At the r2SCAN meta-GGA level, Sc4C2SbS (space group P-6m2, no. 187) shows an average interband ε₂ between 800 and 2500 nm of 15.